Calculated properties

Within DFT (PBEsol), monoclinic (P21/c) ZrO2 with Mg on 9.38% of the cation sites and compensating vacancies on 4.69% of the O sites (stress-free, one quasi-random Zr29Mg3O61 cell) (remark: not checked against measurements; a more distorted form of the stress-free polar phase is lower) is found to have an energy above the polar orthorhombic phase (Pca2_1) of -44.0 meV per formula unit.
zirconium-doped HfO2, monoclinic P21/c polymorph, 75% cation-site doping (unstressed, disorder represented by a single Zr24Hf8O64 quasirandom cell) was studied in DFT-LDA (remark: not checked against measurements), where its energy above the polar orthorhombic phase (Pca2_1) equals -41.7 meV per formula unit.
Within DFT (PBEsol), the tetragonal polymorph of ZrO2 (P42/nmc) with 3.12% of its cation sites taken by Y and 3.12% by Ta (unstressed, disorder represented by a single Zr30YTaO64 quasirandom cell) (remark: the same calculation in r2SCAN+rVV10 missed its lab check) is found to have an energy above the polar orthorhombic phase (Pca2_1) of 23.7 meV per formula unit.
(Gd, Ta) co-doped monoclinic HfO2 (P21/c) with 6.25% Gd and 6.25% Ta on the cation sites (unstressed, disorder represented by a single Hf28Gd2Ta2O64 quasirandom cell) was studied in r2SCAN+rVV10 (remark: not checked against measurements), where its energy above the polar orthorhombic phase (Pca2_1) equals -33.9 meV per formula unit.